Calculations on atomic H adsorbed on Si-terminated C54-TiSi2(111) precovered with 15.4 Si per nm² (1.82 nm² cell) with RPBE//rev-vdW-DF2 (remark: the same calculation in rev-vdW-DF2 missed its lab check on clean surfaces; the surface itself rearranges; the layer rearranges into a lower form than its reference; the layer is metastable) yield a formation energy relative to H$_2$(g) of -0.29 eV.

With harmonic transition-state theory on r2SCAN+rVV10//rev-vdW-DF2, we obtain for Cl scission step SiCl$_2$OC(CH$_3$)(CHC(CH$_3$)(O))* → SiClOC(CH$_3$)(CHC(CH$_3$)(O))* + Cl* on the Si termination of NiSi$_2$(111) (remark: the same calculation in rev-vdW-DF2 missed its lab check on barriers) a log10(k$_f$/s⁻¹) at 200 °C of 5.0, a log10(k$_f$/s⁻¹) at 300 °C of 6.3, a log10(k$_f$/s⁻¹) at 400 °C of 7.2 and a log10 of the reverse rate coefficient in s⁻¹ per surface site at 300 °C, for unit coverages of the reacting species of 5.4.

Calculations on Al$_\text{Ga}$ in InGaZnO$_4$ (P2/m) (Ga and Zn ordered in rows, charge 0, atom: O with 1 Al at 1.80 Å, 2 Zn at 1.98 Å and 1 Ga at 2.18 Å, 1.8 Å from the defect) with r²SCAN yield a ground-state Bader charge of O of -1.44 e and an O Bader charge variation ΔQ with respect to the perfect lattice of -0.14 e.

Calculations on H$_\text{i}$ in 3C-SiC (3C polytype, charge 0, spin 1/2, about Cs symmetry, nucleus: Si with 1 H at 1.66 Å and 3 C at 1.82 Å, with the most spin) with HSE06 (remark: this charge is never the stable one; the cell is far too small for this state) yield a Voronoi atomic spin population ρ of 0.124 electrons, an atomic s spin population ρ$_s$ (PAW sphere) of 0.006 electrons, a net p-electron spin within the atom's projector augmented-wave sphere of 0.058 electrons and a d-orbital spin population in the atom's PAW sphere of 0.003 electrons.

With ωB97M-V/SMD//B3LYP-D4, we obtain for the third transition state in the aqueous cleavage of the B-O bond of B(OH)2-OSi(OH)3 (a cluster model of borosilicate glass) by HF2⁻ with NH4⁺ (3 further explicit waters, etchant at 1 mol/L, its parts already together, associative path; at this point: B-O breaks) a Wiberg index of the scissile B–O bond to the leaving group of 0.28, an intrinsic atomic orbital (IAO) charge on the B center of 0.99 e and a partial charge on the leaving oxygen from intrinsic atomic orbital analysis of -0.83 e.

Calculations on the reaction N-[C4H8O]* + Ru(EtCp)(dmpd) → N-Ru(EtCp)* + [C4H8O]dmpd* (Ru(EtCp)(dmpd) = (2,4-dimethylpentadienyl)(ethylcyclopentadienyl)ruthenium) at a full inhibitor layer of butanal (bound by butanal → C4H8O*; 0.9 per nm²) on amorphous Si3N4 with 4.3 NH2 and 4.3 NH per nm² (1.16 nm² cell, gas at 10 Pa) with transition-state theory on HSE06-D3(BJ)//r2SCAN+rVV10 (remark: not checked against measurements; crowded by its periodic images; from a constrained structure, not a true saddle; its edge-sharing tetrahedra may be unusually reactive; one patch of a glass that a learned potential made; the final products' energy is unknown; the slab has a lower form; with estimated vibrations) yield a log10 of the site-normalised net rate (s⁻¹) at 150 °C, parallel reactions not considered of -69.4, a log10 of the site-normalised net rate (s⁻¹) at 250 °C, parallel reactions not considered of -56.3 and a log10 of the site-normalised net rate (s⁻¹) at 350 °C, parallel reactions not considered of -47.4.

With HSE06, we obtain for the C$_\text{O}$–C$_\text{O}$ center in beta-Ga$_2$O$_3$ (C2/m) (charge -1, spin 1/2, on the O site with 3 Ga at a mean 1.87 Å and the O site with 3 Ga at a mean 1.87 Å, about C2h symmetry, nucleus: Ga with 3 O at 1.85 to 1.87 Å and 1 C at 1.99 Å, 1.99 Å from the atom with the most spin, mean of 4 alike) (remark: the isotropic part lacks core polarization) a ⁶⁹Ga isotropic hyperfine coupling of 532 MHz and a ⁶⁹Ga anisotropic hyperfine parameter b (A∥ = a + 2b) of 29.2 MHz.

With r2SCAN+rVV10, we obtain for tetragonal HfO$_2$ (P42/nmc) with cation sites 6.25% occupied by Mo and 3.12% vacant as charge compensation (unstressed, disorder represented by a single Hf$_{29}$Mo$_2$O$_{64}$ quasirandom cell) (remark: this method missed its lab check; the tetragonal cell is distorted, and is tetragonal only on average) a ΔE relative to the polar Pca2_1 phase of 28.7 meV per formula unit.